{"formula": "α-cristobalite SiO2(101) surface with 4.9 single silanol groups per nm²", "case": "band of the rock of CH3 bonded to N (the 3rd highest in wavenumber of 3 such; 2 modes per cell) at the reacting site after the step O-Hf(C5H5)(NMe2)2* → O-HfH(C5H5)(NMe2)* + MeN=CH2 (earlier: HfCp(NMe2)3 binds at O-H and loses NMe2 as HNMe2), 1.6 nm² supercell", "xc": "r²SCAN+rVV10", "remark": "such values missed their lab check in r2SCAN+rVV10; the product may have lower forms", "intensity-weighted band center in the harmonic approximation [cm-1]": 1081, "harmonic wavenumber ν̃ of the deuterated analogue (D instead of H) [cm-1]": 831}
{"formula": "wurtzite GaN", "sg": "No. 186", "case": "N(i), charge 0, Cs symmetry, local vibrational mode: the 3rd highest of 4, in a phonon gap", "xc": "r²SCAN", "remark": "its lab check passed, but had no case like this", "harm. freq. [cm-1]": 448, "localised-mode wavenumber in the harmonic approximation for ¹⁵N rather than ¹⁴N on the defect's N site [cm-1]": 442, "harmonic frequency with ¹⁵N substituted for ¹⁴N at an N site 1.35 Å from the defect N atom [cm-1]": 444}
{"formula": "OH/H-terminated Ge(100)-(2×1) (one of each per dimer, all OH on the same side of the dimer row)", "case": "band of the C-H stretch of CH2 bonded to C and N (mixed with the symmetric C-H stretch of CH3 bonded to N; the lower in wavenumber of 2 such; one mode per cell) at the reacting site after the step O-H* + Hf(NEtMe)4 → O-Hf(NEtMe)3* + HNEtMe, 1.3 nm² supercell", "xc": "r²SCAN+rVV10", "remark": "the product may have lower forms", "harm. freq. [cm-1]": 2938, "Morse-estimated fundamental ν_01 [cm-1]": 2804}
{"formula": "hydroxylated m-ZrO2(-111) with 4.5 bridging OH/nm²", "case": "band of the bend of OH bonded to two Zr (the 4th highest in wavenumber of 4 such; one mode per cell) at the reacting site after the step O-H* + MoO2Cl2 → O-MoO2Cl* + HCl, 1.3 nm² supercell", "xc": "r²SCAN+rVV10", "remark": "such values missed their lab check in r2SCAN+rVV10; the product may have lower forms", "harm. freq. [cm-1]": 585, "harmonic wavenumber ν̃ of the deuterated analogue (D instead of H) [cm-1]": 442}